r²SCAN predicts that C-substituted AlP (F-43m, P-site dopant fraction 6.25%, dopant concentration 1.5×10²¹ cm⁻³) (periodic neutral impurities, r2SCAN lattice of the undoped host, spin-orbit coupling neglected) (remark: not checked against measurements) has a VBM position above EF of 0.195 eV and a height of the conduction-band minimum (CBM) above the Fermi energy of 2.104 eV.
HSE predicts that a Ga vacancy near the interface of Al2O3 on Ga-terminated GaAs(001) (3.2 Å into the GaAs from interface 1, the upper cation-terminated (001) face of GaAs against Al2O3, at a site bonded to 4 As) (remark: one site in one model) has an integrated spin density in charge state -3 of 0.00 μB and a d(As–As), shortest across the vacancy in the -3 charge state of 3.53 Å.
r2SCAN+rVV10 with HSE06 band edges predicts that interstitial Co in alpha-As2Te3 (C2/m) (in the growth that favours it most, with chemical potentials relative to the elements of -1.19 eV for Co) (remark: a lower state may be missing; not checked against measurements) has an E_f(q = +3, EF = E_VBM) of 1.38 eV, an E_f(q = +2, EF = E_VBM) of 1.49 eV, an E_f(q = 0, EF = E_VBM) of 1.95 eV and an E_f(q = -1, EF = E_VBM) of 2.55 eV.
DD-r2SCAN predicts that the Mg-Ge pair (Mg_C–Ge_C) in cubic diamond (C) (N↑ − N↓ equivalent to 1 μB at q = +1 and 0 μB at q = 0) (remark: it has rearranged away from the named sites; such barriers missed their lab check, and real ones can be far lower) has a Marcus-theory energy barrier to hole capture, initial charge 0 of 0.25 eV.
harmonic transition-state theory on r2SCAN+rVV10//rev-vdW-DF2 gives the reaction Mo(N(CH3)2)4* → Mo(CH3NCH2)(N(CH3)2)3* + H* on Si-terminated tetragonal MoSi2(112) precovered with 4.8 I per nm² (supercell area of 1.65 nm²) (remark: the same calculation in rev-vdW-DF2 missed its lab check on clean surfaces' barriers; includes a transfer of charge that depends on the cell, and is probably overstated; the layer rearranges into a higher form than its reference, and a lower one may exist; may be too fast, as any rise to the separated fragments isn't counted) a log10(k1/s⁻¹), forward step, T = 200 °C of -1.2, a log10(k1/s⁻¹), forward step, T = 300 °C of 1.2 and a log10(k1/s⁻¹), forward step, T = 400 °C of 2.9.
HSE06-D3//r2SCAN+rVV10 predicts that iPrOH adsorbed on GaN(0001), with NH2 on three in four of the top Ga atoms and NH3 on the rest (undissociated, 0.95 molecules/nm²) (remark: not checked against measurements; the slab has an unscreened polarization field) has an adsorption energy, defined as E(adsorbate/surface) − E(surface) − E(free adsorbate) of -0.50 eV.
r2SCAN+rVV10 gives the band of the rock of CH3 bonded to C (mixed with the wag of CH2 bonded to C and three Mo; C-C stretch of CH3 bonded to C; the higher in wavenumber of 2 such; one mode per cell) at the reacting site before the step Et* → CH2=CH2* + H* (earlier: Et is adsorbed alone) on bare Mo(110) (1.1 nm² cell) (remark: not checked against measurements) an infrared intensity per cell for polarization perpendicular to the surface of 0.0 km/mol.
r²SCAN predicts that oxygen vacancy (V_O) close to the interface between amorphous HfO2 and amorphous SiO2 (model 2) (2.6 Å into the amorphous HfO2 from interface 1, total charge 0, reaction: the O vacancy + H2 → 2 H on its cations) (remark: one path at one site in one model; the products have a lower arrangement; not checked against measurements) has an energy of the reaction-path end point relative to the neutral site and H2 at infinite separation of -1.22 eV.